Computed values

[HSE03] MgZn₂Se₃ [#119], (100) surface plane, 4.0 Å thick film: E_vac − E_CBM = 3.2 eV